| crystal | case | method | remark | lower bound on the transition state's imaginary frequency [cm-1] |
|---|---|---|---|---|
| Si(100)-(2×1), with one Cl on each dimer atom | etch step (*O)2(*SiCl)SiCl + Cl2(g) → (*O)2SiCl2 + *SiCl2 (Cl2 breaking the Si-Si dimer bond; O inserted in two of its back bonds), 1.18 nm² cell | r2SCAN+rVV10 | so low a frequency is only rough | 105 |